As measured, unstrained AuLu (CsCl type, Pm-3m) has a band gap of 0 eV (a metal, no gap). We ran DFT-PBE on AuLu (Pm-3m, no. 221) (on the lattice of MgAu) and found that its calculated energy gap is 0.00 eV.